DFT results

Li$_9$MoN$_5$ (space group I$\bar{4}$), H$_\text{i}$ defect by the study of a defect in DD-RSH-CAM (with r2SCAN's lattice and size correction) => E$_C$ − E$_D$ of interstitial hydrogen (DD-RSH-CAM) 1.01 eV, defect acceptor ionization energy E$_A$ − E$_V$ from DD-RSH-CAM 3.36 eV, DD-RSH-CAM depth of the defect's deepest level from the nearer band edge 1.01 eV, ΔE$_{form}$(H_i, q = +1, E$_F$ = E$_{VBM}$) from DD-RSH-CAM with a H$_2$(g) reservoir -2.37 eV